Calculated properties

r²SCAN+U predicts that KNpO8S2 in No. 2 has a VBM offset between the two spin channels of 2.23 eV and an opposite-spin conduction band edge above the CBM of 0.83 eV.